{"formula": "interstitial H atom in the vicinity of the a-HfO2/a-InGaZnO4 interface", "case": "6.8 Å into the amorphous InGaZnO4 from interface 1, bonded to 1 O at charge +1, bonded to 1 O at charge -1", "xc": "DFT-HSE06", "remark": "one site in one model; the H stays a proton, with its electrons on the stack's own atoms", "net spin moment (charge state -1) [μB]": 0.00, "length of the H atom's shortest bond, to O (charge state -1) [Å]": 0.977, "intrinsic atomic orbital (IAO) charge of the H atom (charge state -1) [e]": 0.31}